cobalt monosilicide (CoSi) in P213, cubic, carbon atoms inserted at random interstitial positions, 6.2 per 100 lattice sites
functional: PBEsol
remark: the interstitials may not be on their most stable site; a cell changed shape, which a film might not allow; not fully relaxed
density ρ: 6.61 g/cm³
volumetric strain with respect to the ideal crystal with an equal number of sites (error bar of at least 0.5 percentage points): 5.4 %

amorphous ternary oxide containing gallium and zinc in a mole ratio of 1 to 5, O atom (neighbours Ga at 1.91 Å (which has 4 O), Zn at 1.92 Å (4 O), Zn at 1.97 Å (3 O), Zn at 2.06 Å (3 O); 2.77 Å from the defect) at an O vacancy (charge 0; the missing O was bonded to 4 Zn; nearest metals Zn at 1.6 Å, Zn at 1.7 Å, Zn at 1.7 Å, Zn at 1.9 Å and Zn at 3.7 Å)
functional: r2SCAN
remark: not checked against measurements; a learned potential made the glass; with the core hole its sign may differ
initial-state chemical shift of the O 1s binding energy from its mean in the defect-free film: 0.35 eV
change in the atom's initial-state O 1s binding energy on introducing the defect: 0.19 eV

pristine (100) surface of TiN, reaction C6H9* + H2O → hexyne + OH* at a full inhibitor layer of 3-hexyne (bound by hexyne → C6H9* + ½ H2; 2.8 per nm²), 1.78 nm² cell, gas at 10 Pa
functional: transition-state theory on rev-vdW-DF2//r²SCAN+rVV10
remark: r2SCAN+rVV10 missed its lab check on layers' densities and losses; the loss may only thin the layer
log10 of the site-normalised net rate (s⁻¹) at 150 °C, parallel reactions not considered: 4.8
log10 of the site-normalised net rate (s⁻¹) at 250 °C, parallel reactions not considered: 4.7
log10 of the site-normalised net rate (s⁻¹) at 350 °C, parallel reactions not considered: 4.4
log10 of the site-normalised net rate (s⁻¹) at 450 °C, parallel reactions not considered: 4.1

gas-phase reaction Ge(NMe2)(OH)3 → Ge(OH)3 + NMe2
functional: PBE0-D3(BJ)
initial-state Ge-N bond length for the ligand that is lost: 1.796 angstrom
total Wiberg-Mayer bond order to the dissociating ligand: 0.86
reciprocal of the compliance constant of the bond that breaks: 360 N/m
Σq_Bader over the atoms of the leaving ligand, reactant state: -0.50 e
vertical bond dissociation energy, electronic energy only: 324 kJ mol⁻¹

cristobalite-like germanium(IV) selenide in I-42d, tetragonal, substitutional Mo impurity at the Ge site (MoGe)
functional: HSE06
luminescence band width at 300 K for capture of an electron by the defect with charge +1: 0.31 eV

O-covered Ru(0001) at a coverage of 11.9 O atoms/nm², starting from the clean surface, removal of one surface atom as Ru(g), 0.76 nm² cell
functional: r²SCAN+rVV10
remark: not checked against measurements; an upper bound
energy of removal at the most favourable site found, using surface ligands where any are needed: 8.48 eV

Mo(110) bearing an acac adlayer, 1.12 nm² cell, acac: acetylacetonate
functional: rev-vdW-DF2
eΦ at an adsorbate coverage of 0.9 per nm²: 4.23 eV
adsorbate Bader charge, averaged over the adlayer, at 0.9 adsorbates/nm²: -1.63 e
eΦ at an adsorbate coverage of 1.8 per nm²: 3.82 eV
adsorbate Bader charge, averaged over the adlayer, at 1.8 adsorbates/nm²: -1.65 e
eΦ at an adsorbate coverage of 2.7 per nm²: 3.72 eV
adsorbate Bader charge, averaged over the adlayer, at 2.7 adsorbates/nm²: -1.97 e

low-density amorphous InGaZnO4 (5.53 g/cm³), O atom (bonded to 2 Ga and 1 Zn; 2.72 Å from the defect) at interstitial H (charge +1; as a hydroxyl; nearest metals Zn at 2.5 Å, Ga at 2.7 Å, In at 2.8 Å, Zn at 2.9 Å and Zn at 3.0 Å)
functional: LAK on r²SCAN geometries
remark: such values missed their lab check; a learned potential made the glass
¹⁷O quadrupole coupling C_Q (eQV_zz/h): 5.18 MHz

Ga5CoY in P4/mmm, tetragonal, r2SCAN structure
functional: PBEsol
average Fermi velocity: 7.48 ×10⁵ m/s

second transition state in the aqueous cleavage of the Si-Cl bond of Si(SiH3)3-Cl (a cluster model of silicon after a halogen's etch) by water (helped by NH3), 3 further explicit waters, etchant at 1 mol/L, associative path; at this point: Si-Cl breaks and 2 H transfers
functional: ωB97M-V/SMD//B3LYP-D4
Si(central)–Cl(leaving) Wiberg index: 0.20
charge of the central Si in Knizia's intrinsic atomic orbital scheme: 0.40 e
IAO atomic charge on the departing Cl atom: -0.73 e

wurtzite Al0.75Sc0.25N with Ga on 16.7% of the cation sites, (0001) film at +3% biaxial strain, one quasi-random Al28Sc12Ga8N48 cell, uniform polarization reversal through the layered hexagonal structure
functional: LDA
spontaneous polarization Ps (half the switched charge along c): 99.2 μC/cm2

Si0.5Ge0.5(100)-(2×1), with one H on each dimer atom, (dimethylamino)trimethylsilane adsorbed, 1.22 nm² cell
functional: transition-state theory on rev-vdW-DF2//r²SCAN+rVV10
remark: not checked against measurements; one random arrangement of the alloy
log10 of the molecular desorption rate constant in s⁻¹ at 150 °C: 12.6

gas-phase proton-transfer reaction MoF6 + HCOOH → Mo(HCOO)F5 + HF
functional: ωB97M-V//ωB97X-D3(BJ) (ωB97X-V for some structures)
remark: this method missed its lab check on activation energies
enthalpy of the singlet transition state relative to the separated reactants at 298 K: 42.5 kJ mol⁻¹

substitutional tin (Sn_Ga) with additional hydrogen near the a-Al2O3/a-InGaZnO4 heterointerface, 0.6 Å into the amorphous InGaZnO4 from interface 1
functional: TASK
remark: one site in one model; a metastable level in HSE06; the glass itself may hold the carrier; includes a wider rearrangement of the stack; the same calculation in HSE06 missed its lab check
+1/0 CTL referenced to the VBM of amorphous InGaZnO4: 0.61 eV

the Σ19 (532)[-111] symmetric tilt grain boundary in fcc Au
functional: RPBE
remark: the same calculation in r2SCAN missed its lab check
GBE (grain boundary energy): 0.308 J m⁻²

(2×1) reconstruction of clean Si(001), band of the bend of SiH bonded to C and two Si (mixed with the skeletal bend at C bonded to four Si; antisymmetric Si-C stretch of C bonded to four Si; the lower in wavenumber of 2 such; 2 modes per cell) at the reacting site after the step SiH2Cl2(g) → SiHCl2* + H* (at the two atoms of one dimer (bare Si and bare C)), 2.4 nm² cell
functional: r²SCAN+rVV10
remark: not checked against measurements; this method's intensities are noisy on Si and Ge, and weak ones by twofold or more; the product may have lower forms; less sure, as it couples to atoms that were held
IR band intensity per simulation cell (electric field along the surface normal): 0.0 km/mol

bare Cu(111), reaction AlMe2(OiPr) → AlMe(OiPr)* + Me* (AlMe2(OiPr) = isopropoxodimethylaluminium) at a full inhibitor layer of butanethiol (bound by BuSH → C4H9S* + ½ H2; 6.1 per nm²), 1.48 nm² cell, gas at 10 Pa
functional: transition-state theory on r²SCAN+rVV10
remark: not checked against measurements; from a constrained structure, not a true saddle; the final products' energy is unknown; the inhibitors move aside, over an unknown barrier; with estimated vibrations
log10 of the site-normalised net rate (s⁻¹) at 150 °C, parallel reactions not considered: -53.0
log10 of the site-normalised net rate (s⁻¹) at 250 °C, parallel reactions not considered: -43.2
log10 of the site-normalised net rate (s⁻¹) at 350 °C, parallel reactions not considered: -36.5

F interstitial in amorphous In-Ga-Zn-O (In:Ga:Zn = 5:1:3), at a site where it rests at charge -1 as a fluoride ion, with F bonded to In at 2.16 Å, In at 2.16 Å, In at 2.40 Å, Fermi level at the conduction band minimum, against ½F2
functional: HSE06 (relaxed in HSE06)
remark: a learned potential made the glass; not checked against measurements; one site in one model; includes a lasting rearrangement of the glass
energy of formation for charge state -1: -2.60 eV

the reaction CH2CCH2* → CH2CCH* + H* on Ir(211)
functional: harmonic transition-state theory on rev-vdW-DF2
remark: this method missed its lab check on barriers
log10 kf(200 °C) in s⁻¹: 8.1
log10 kf(300 °C) in s⁻¹: 8.9
log10 kf(400 °C) in s⁻¹: 9.5
common logarithm of the rate constant of the back reaction in s⁻¹ per site, at 300 °C and unit coverages: 3.8
log10 of the reactive sticking coefficient at 300 °C: 0.0

nitrogen substituting for oxygen in amorphous indium gallium zinc oxide (In:Ga:Zn = 1:4:1), at an O site originally bonded to Ga at 1.83 Å, Ga at 1.92 Å, Ga at 2.15 Å
functional: r2SCAN
remark: a learned potential made the glass; not checked against measurements, and a related check on crystals missed; a single hole may be bound too weakly; one site in one model
charge-state transition level (0/1-) under the CBM: 1.01 eV
charge-state transition level (0/1-) referenced to the VBM: 0.82 eV

unimolecular decomposition RuF(CO)4⁻ → CO + RuF(CO)3⁻ in vacuum
functional: ωB97M-V//ωB97X-D3(BJ)
remark: not checked against measurements
fragmentation energy at 0 K: 0.91 eV

a Ge dangling bond (backed by two O and one Ge) near the interface of GeO2 on Ge(001) (model 2), 1.1 Å into the amorphous GeO2 from interface 1, total charge 0, reaction: Ge• + H2 → Ge-H + H
functional: HSE06 + transition-state theory with a kT/h prefactor
remark: one path at one site in one model; not checked against measurements
log10 of the ZPE-corrected forward rate constant in s⁻¹ at 125 °C: -1.7
log10 of the ZPE-corrected forward rate constant in s⁻¹ at 400 °C: 4.5

the aqueous oxidation of the Si-Si bond of Si(OH)3-SiH3 (a cluster model of silicon) by H2O2, 4 further explicit waters, etchant at 1 mol/L, multistep oxidation
functional: ωB97M-V/SMD//B3LYP-D4
remark: this method missed its lab check
electronic energy change on forming the reactant complex from the isolated reactants: -49.2 kJ mol⁻¹
ΔE_elec of TS1 (Si–O formation, H transfer) vs. separated reactants: 14.7 kJ mol⁻¹
relative electronic energy of the adduct intermediate (separated reactants set to zero): 7.0 kJ mol⁻¹
electronic energy of the second transition state relative to the separated reactants (Si-O forms, Si-Si breaks, O-O breaks and 2 H transfers): 35.2 kJ/mol
product complex (PC) electronic energy relative to infinitely separated reactants: -600.5 kJ mol⁻¹

Al0.67Sc0.33N in the wurtzite structure with 4.17% C and 4.17% O anion substitution, stress-free, one quasi-random Al32Sc16C2N44O2 cell, single domain
functional: HSE06
remark: not checked against measurements
33 component of the piezoelectric stress tensor e: 2.63 C/m²
31 component of the piezoelectric stress tensor e: -0.74 C/m²
15 component of the piezoelectric stress tensor e: -0.23 C/m²
effective piezoelectric stress coefficient e31,f of a clamped film: -2.38 C/m²

wurtzite gallium(III) nitride, substitutional Ni impurity at the Ga site (NiGa), charge -1, spin 1, about C1 symmetry, nucleus: Ga with 4 N at 1.91 to 1.96 Å, 3.13 Å from the atom with the most spin
functional: DD-PBE0 on HSE06 geometries
remark: the isotropic part lacks core polarization
isotropic hf interaction constant a of ⁶⁹Ga: 10.5 MHz
b(⁶⁹Ga) (axial hf term, A∥ = a + 2b): 0.97 MHz

gaseous AlH(NH2)2, name: diamidohydridoaluminium
functional: PBE0-D3(BJ)//ωB97X-D3(BJ)
remark: not checked against measurements
adiabatic ionization energy: 8.98 eV

gas-phase dissociation PCl2(OEt) → PCl2 + OEt
functional: PBE0-D3(BJ)//ωB97X-D3(BJ)
remark: not checked against measurements; a structure keeps a stray imaginary mode
bond strength (BDE, 0 K): 3.51 eV

the gas-phase reaction SiMe3(OiPr) → SiMe3(OH) + propene
functional: r²SCAN-D4//PBE0-D3(BJ)
remark: not checked against measurements
ΔrH(298 K): 65.1 kJ mol⁻¹

the gas-phase dissociation MoOCl(NMe2)⁻ → MoCl(NMe2) + O⁻
functional: ωB97M-V//ωB97X-D3(BJ)
remark: not checked against measurements
fragmentation energy at 0 K: 6.42 eV

4H-carborundum, substitutional Na impurity at the C site (NaC), on the 2b site with 4 Si neighbours at a mean 1.88 Å
functional: r2SCAN
remark: the spin is unsure
number of unpaired electrons per defect of charge +3: 0.0
number of unpaired electrons per defect of charge +2: 1
number of unpaired electrons per defect of charge 0: 1
number of unpaired electrons per defect of charge -1: 0.0

unsupported 4-cation-layer ZrO2 (110) slab cleaved from the tetragonal P42/nmc phase, indexed on a 3.6 × 3.6 × 5.2 Å cell, in-plane lattice relaxed, with areas as cut, bare, held to its symmetry
functional: HSE06 on r²SCAN+rVV10 geometries
remark: not checked against measurements; keeps its phase only while its symmetry is held; the k-mesh can miss a band edge
average bulk-based EA of the two surfaces: 3.32 eV

gas-phase reaction Zn(C2H5)Br → ZnHBr + C2H4
functional: transition-state theory on r²SCAN-D4//PBE0-D3(BJ) with Lindemann falloff
remark: the same calculation in ωB97M-V missed its lab check on main-group rates
base-10 logarithm of the reaction rate constant in s⁻¹ at 300 °C in N2 at 100 Pa: -5.6